Formula  System  Method  Remark  Smallest bonded O–Si distance [angstrom]  Maximum O–Si bond length [angstrom]  O–Hf bond length to the adsorbate [angstrom]
amorphous SiO₂ after drying, with 1.4 free OH/nm² and exposed, strained Si centers  surface O atom (bonded to 2 Si, and to Hf of the adsorbate; 0.6 Å below the adsorbate-free surface's top heavy atom) beside intact adsorbed HfCp(NMe2)3, coverage 0.69 per nm²  r2SCAN+rVV10  one small patch, and a learned potential made the glass; the surface is metastable, as it has a lower form; partly dissociated, with a bond stretched by over 18%  1.69  1.99  2.04